First-principles data

## interstitial H in amorphous In-Ga-Zn oxide (In:Ga:Zn = 1:1:2), charge -1, with H bonded to Zn at 1.67 Å, In at 1.88 Å, and 2.71 Å from the nearest O
r2SCAN results
remark: a learned potential made the glass; this method's wavenumbers just missed their lab check
highest harmonic wavenumber of H: 1595 cm-1
Bader charge of H: -0.44 e

## dissociation of adsorbed SiClF2 into SiF2* and Cl* on Si-terminated Mo3Si(110)
r2SCAN+rVV10//rev-vdW-DF2 results
remark: not checked against measurements
reaction energy (each species adsorbed separately): 0.37 eV

## amorphous HfO2 with 6.7 OH/nm², reaction O-H* + Ru(dmpd)2 → O-Ru(dmpd)* + Hdmpd (Ru(dmpd)2 = bis(2,4-dimethylpentadienyl)ruthenium), 1.19 nm² cell
r2SCAN+rVV10 results
remark: not checked against measurements; one patch of a glass that a learned potential made
reaction energy (from the separated reactants to the adsorbed products): -0.50 eV
reaction energy (from the separated reactants to the separated products): 0.27 eV
desorption energy of the gaseous product: 0.76 eV

## the gas-phase dissociative electron attachment e⁻ + NiH(acac) → NiH + acac⁻, acac: acetylacetonato
r2SCAN-D4//ωB97X-D3(BJ) results
remark: not checked against measurements
thermochemical threshold energy at 0 K: 1.14 eV

## Ruddlesden-Popper form of Sr3Ti2O7, (001) film at +1% biaxial strain, space group I4/mmm
r2SCAN+rVV10 results
remark: not checked against measurements
mean bond length of Sr: 2.697 Å
shortest bond of Sr: 2.465 Å
effective coordination number of Sr: 9.7
largest displacement of Sr from its ideal site: 0.01 Å
mean bond length of Ti: 1.961 Å
shortest bond of Ti: 1.939 Å

## N on O's site in amorphous In-Ga-Zn oxide (In:Ga:Zn = 2:1:1), at an O site originally bonded to Ga at 1.83 Å, Ga at 1.84 Å, Zn at 2.03 Å, Fermi level at the conduction band minimum, against ½N2 and ½O2
r2SCAN results
remark: a learned potential made the glass; not checked against measurements, and a related check on crystals missed; a single hole may be bound too weakly; one site in one model
formation energy (charge 0): 4.62 eV

## RhF3 adsorbed on Al/Rh-terminated RhAl(110)
rev-vdW-DF2 results
remark: this method missed its lab check on binding energies; some starts fell apart, so it may be short-lived
harmonic free energy of adsorption at 10 Pa (200 °C): -3.56 eV
harmonic free energy of adsorption at 10 Pa (300 °C): -3.27 eV
harmonic free energy of adsorption at 10 Pa (400 °C): -2.99 eV

## MgO, Zr dopant on a Mg site (Zr_Mg)
G0W0@r2SCAN + r2SCAN relaxation energies results
remark: less sure for a partly filled d or f shell; the host's gap may be too narrow; not converged with the cell's size; not checked against measurements
transition level above valence band (+2/+1): 5.56 eV

## amorphous Al2O3 with 7.2 OH/nm², reaction [C6H5N]H* + HfCl4 → [C6H5N]HfCl3* + HCl at a full inhibitor layer of aniline (bound by aniline + OH* → C6H6N* + H2O; 4.5 per nm²), less one molecule per cell,, 1.11 nm² cell
r2SCAN+rVV10 results
remark: one patch of a glass that a learned potential made; the slab has a lower form
reacting H-Cl distance at the transition state: 1.35 Å
reacting Hf-N distance at the transition state: 2.08 Å
reacting N-H distance at the transition state: 1.92 Å
reacting Hf-Cl distance at the transition state: 2.68 Å

## a free-standing (001) film of 8 cation layers cut from polar orthorhombic (Pca21) ZrO2, polar axis c, 1×2 cell, with 1 × (O²⁻ added on the positive face and O²⁻ taken off on the negative face) per 53 Å² cell
PBEsol on r2SCAN+rVV10 geometries results
remark: not checked against measurements; rough, as the bare film leaves this phase
energy change from the bare film (per pair of charges put on the faces, negative if favorable): 1.995 eV

## GaAs (001) (beta2(2x4) reconstruction, otherwise clean), reaction PH3(g) + CH3* → PH2* + CH4(g) (exchange with a surface group; the molecule's H atom bonds to the surface group's C atom, and the rest of the molecule stays on the surface) at a surface Ga atom at the trench's edge, a neighbouring As bears H, 2.55 nm² cell
r2SCAN+rVV10 results
remark: not checked against measurements
activation barrier (from the adsorbed state): 1.55 eV
transition-state energy (relative to the separated reactants): 0.74 eV
reverse barrier (from the adsorbed products): 1.09 eV

## aqueous oxidation of the Si-H bond of Si(SiH3)3-H (a cluster model of silicon) by H2O2 with F⁻, 3 further explicit waters, etchant at 1 mol/L, its parts already together, an alternative to the lowest path found, multistep oxidation
PBE0-D3(BJ)/SMD//B3LYP-D4 results
remark: this method missed its lab check
Gibbs energy barrier at 25 °C (largest rise from the reactants or any minimum reached first): 120.9 kJ/mol

## dissociation of adsorbed CH2NH into CHNH* and H* on Si-terminated TaSi2(10-12)
rev-vdW-DF2 results
remark: not checked against measurements; the surface itself rearranges
reaction energy (each species adsorbed separately): 0.11 eV

## hydroxylated α-cristobalite SiO2(101) (single silanols, 4.9 OH/nm²), Zr atom (in C12H34N4Zr; bonded to 4 N, and to O of the surface) of reacted Zr(NEtMe)4 (turned into C12H34N4Zr (with H2 from the slab, on O)), coverage 0.61 per nm²
r2SCAN+rVV10 results
remark: other products may be lower
shortest bond length Zr-N: 2.04 Å
longest bond length Zr-N: 2.41 Å
bond length Zr-O (to the surface): 1.99 Å
height above the adsorbate-free surface's top heavy atom: 1.8 Å

## diffusion of the Al vacancy along the coincidence interface of Al3Sc(111) with N-terminated TiN(111), matched at 1:4 surface cells, rotated by 0°, TiN strained by -3.4% and -3.4%
PBEsol results
remark: the same calculation in r2SCAN missed its lab check; an idealized interface
segregation energy from the same defect in bulk Al3Sc (negative if bound): -0.29 eV

## a free-standing (110) film of 3 cation layers cut from zinc blende (F-43m) AlN, indexed on a 4.4 × 4.4 × 4.4 Å cell, bare
HSE06 on r2SCAN+rVV10 geometries results
remark: this method missed its lab check; the k-mesh can miss a band edge
ionisation energy (from the bulk band edge, mean of both faces): 6.73 eV